| compound | case | theory | average effective coordination number of Ce | mean bond length at Ce sites [Å] | average effective coordination number of Zr | mean bond length at Zr sites [Å] | average effective coordination number of O | mean bond length at O sites [Å] |
|---|---|---|---|---|---|---|---|---|
| polar orthorhombic (Pca21) ZrO2 with Ce on 6.25% of the cation sites | clamped to the polar phase's (001) plane at -3% biaxial strain, in its own lowest orientation, one quasi-random Zr30Ce2O64 cell | r2SCAN+rVV10 | 6.6 | 2.253 | 6.7 | 2.140 | 3.4 | 2.143 |